According to SCAN+rVV10, Sr₂CaMgCl₈ [Immm] has an average volume per atom of 28.6 Å3/atom. According to r2SCAN, Pt(Ni) (next to 4 Ni and 8 Zn) in FeNi₄Zn₃ [P4/mmm] (dopant: Pt, 25%) has a density of states N(E) averaged over approximately E_F ± 0.4 eV of 0.449 states/eV per atom, a near-E_F spin polarization of -34.66 %, a M_tot per cell of 3.989 μB and a maximum spin magnetic moment on a single atom of 3.107 μB.